{"formula": "orthorhombic InBr", "sg": "#63", "case": "Te at the Br position, 1 out of 12", "xc": "PET-OMat-S (machine-learned potential)", "remark": "doubtful: it includes the strain energy of another functional's geometry", "substitution energy [eV]": 1.5}
{"formula": "GaAlAs2", "sg": "P3m1", "case": "Ge substituting for Ga (site 2 of 3), 1 in 9", "xc": "PET-OMat-S (machine-learned potential)", "substitution energy [eV]": 1.1}